Q: What does r2SCAN+rVV10 give for La₆SbAs₂Se₃ (No. 12)?
A: The ε′(633 nm) is 6.9 and the imaginary part of the dielectric constant at a wavelength of 633 nm is 2.4.

Task: estimate the r2SCAN result for Sn₅Au₆Nd₃ (No. 59).
Answer: Bader volume averaged over Nd sites 21.0 Å^3, Bader volume averaged over Au sites 24.6 Å^3 and Bader volume averaged over Sn sites 22.4 Å^3